DFT results

The point defect V_{Ir}[0] in Mg₂NbIr intermetallic (F4̄3m) (64-atom cell) was studied in r²SCAN+rVV10, where its computed largest Eg near the Fermi energy equals 0.330 eV and its computed energy gap between occupied and unoccupied states equals 0.000 eV.
As substituting for Nb in Nb2AlC MAX phase (P63/mmc) (1 in 16) was studied in DFT-HSE06, where its substitutional energy equals 4.72 eV.
the zirconium titanium tantalum germanide ZrTiTa₂Ge₂ (Cmcm) was studied in DFT-r2SCAN, where its volume equals 17.9 Å³/atom.
The (0001) facet of CuSe₂ (copper diselenide) (P6₃/mmc) (9.7 Å film) was studied in DFT-r2SCAN, where its density of states within about 0.2 eV of the Fermi energy equals 0.962 states/eV per atom.
MoPO₄ (Cmcm) was studied in DFT-PBEsol (remark: not the ground state), where its largest single-site spin moment (m_max) equals 1.891 μB.
Within PET-OMat-S (machine-learned potential), the hafnium titanium telluride Hf₃TiTe₈ (R3̄m) (remark: doubtful: it includes the strain energy of another functional's geometry) is found to have a formation energy from the elements of -0.78 eV atom⁻¹.
The (110) facet of zircon-type scandium orthovanadate (I4₁/amd) (4.8 Å film) was studied in r²SCAN+D3(BJ)-ATM, where its ionization potential equals 8.13 eV.
The point defect Sn_{Mg} (14-fold site) in Mg₅PdAl intermetallic (P4/mmm) (1 in 20) was studied in DFT-PBEsol, where its density of states within about 0.4 eV of the Fermi energy equals 0.345 states/eV per atom.
InAl3N2P2 (P3m1) was studied in HSEsol, where its computed bandgap equals 0.00 eV.
Within OFR2, the strontium platinum silicide Sr₂Pt₄Si₃ (I4̄m2) (remark: doubtful: it includes the strain energy of another functional's geometry) is found to have a formation energy from the elements of -0.87 eV atom⁻¹.
Within DFT-r2SCAN, a neutral W vacancy (site 2 of 5) in Ta2W5MoN8 (P1) (32-atom cell, from the pure elements) is found to have an energy of formation of -2.10 eV.
Within DFT-HSE06, a (110) film of SrSc4Zn5 (about 7 Å thick (on the ordered crystal's own axes), with Na for the outermost Sr) is found to have a computed bandgap of 0.00 eV.
Within DFT-HSE06, the tantalum ruthenium carbide Ta₁₇RuC₉ (R3m) is found to have a density of states within about 0.4 eV of the Fermi energy of 0.246 states/eV per atom.
Within r²SCAN+D3(BJ)-ATM, a nanosheet of niobium vanadium sulfide NbVS₅ (P2₁/m) (1 layer) is found to have a formation energy from the elements of -1.02 eV atom⁻¹.
Within PBEsol+DMFT, the (101̄0) facet of titanium iron phosphide TiFeP (P6̄2m) (5.1 Å film) is found to have a largest lasting magnetic moment of any d shell in the paramagnetic regime of 1.365 μB, a maximum instantaneous local moment of a d shell of 2.109 μB and a QP mass enhancement of 2.032.
The point defect Ni_{Pd} in Sc₂Pd₂Ag intermetallic (P4/mbm) (1 in 12) was studied in DFT-r2SCAN, where its lattice parameter a equals 7.389 Å, its lattice constant c equals 3.335 Å, its mean dopant–neighbour distance over the 9 closest atoms equals 2.689 Å and its relative change in volume per atom equals -1.076 %.
Within MS0, the (110) facet of magnesium thallium chloride MgTl₂Cl₄ (C2/m) (10.8 Å film) (remark: doubtful: it includes the strain energy of another functional's geometry) is found to have a surface energy of 0.15 J/m2.
Pb substituting for In in SrAu2In (R-3m) (1 in 8) was studied in r²SCAN+rVV10, where its substitutional energy equals 0.52 eV.
Within DFT-r2SCAN, the point defect In_{Au} in Sr₅Au₂Ag intermetallic (Fmmm) (1 in 8) is found to have a density of states within about 0.4 eV of the Fermi energy of 0.693 states/eV per atom.
The (110) facet of ZrPtCuAl intermetallic (F4̄3m) (6.7 Å film) was studied in DFT-PBEsol, where its WF equals 4.19 eV.
Within DFT-r2SCAN, the point defect Fe_{Li} in LiNbO3-type lithium metatantalate (1 in 8) (remark: doubtful: the run may have ended in a false, metastable or unconverged electronic or spin state) is found to have a net magnetic moment of the simulation cell (spin only) of 3 μB and a largest single-site spin moment (m_max) of 3.309 μB.
The (110) surface of Mg2Y3Au2AgIn (Amm2) (7.7 Å film) was studied in optPBE-vdW, where its density of states within about 0.2 eV of the Fermi energy equals 0.807 states/eV per atom.
The point defect Zn_{Ag} in AgGa₂Al₅ intermetallic (C2/m) (1 in 4) was studied in DFT-r2SCAN, where its lattice parameter a equals 7.929 Å, its b-axis length equals 8.130 Å, its lattice constant c equals 5.631 Å, its mean dopant–neighbour distance over the 12 closest atoms equals 2.824 Å and its relative change in volume per atom equals -0.547 %.
Within r²SCAN+SOC, the lanthanum indium telluride La₄InTe₃ (I4/mmm) (remark: doubtful: it includes the strain energy of another functional's geometry) is found to have a formation energy from the elements of -1.56 eV atom⁻¹.
The (100) facet of MgNi₆In₅ intermetallic (C2/m) (19.6 Å film) was studied in r²SCAN+rVV10, where its WF equals 4.66 eV.
Within DFT-r2SCAN, the point defect N_{O} (2-fold site) in CaP₂O₄H₄ (C2/c) (1 in 16) is found to have a computed largest Eg near the Fermi energy of 3.537 eV and a computed energy gap between occupied and unoccupied states of 1.752 eV.
The point defect Nb_{Cr} in L12 CrPt₃ (1 in 8) was studied in DFT-r2SCAN, where its density of states within about 0.4 eV of the Fermi energy equals 0.991 states/eV per atom, its spin polarisation near the Fermi level equals 47.21 % and its largest single-site spin moment (m_max) equals 3.303 μB.
The (100) surface of YNbSn (P4/nmm) (10.4 Å film) was studied in DFT-r2SCAN (remark: doubtful), where its density of states within about 0.2 eV of the Fermi energy equals 0.741 states/eV per atom.
Mn3FeB3C (Pm) was studied in MACE-MPA-0 (machine-learned potential), where its bulk modulus B equals 231 GPa.
InCuHfSeS2 (P21/m) was studied in DFT-r2SCAN, where its ρ equals 6.042 g/cc, its mean NN distance equals 2.543 Å, its lattice parameter a equals 8.760 Å, its b-axis length equals 3.748 Å, its lattice constant c equals 8.925 Å and its angle β between the conventional lattice vectors a and c equals 110.3 degrees.
Within r²SCAN+rVV10, Ag₃Zn₃Al₂ intermetallic (C2/m) is found to have a density of states within about 0.4 eV of the Fermi energy of 0.231 states/eV per atom.
Within DFT-PBEsol, Cr₂Pd₅Pt intermetallic (I4/mmm) (remark: not the ground state) is found to have a volume of 14.1 Å³/atom.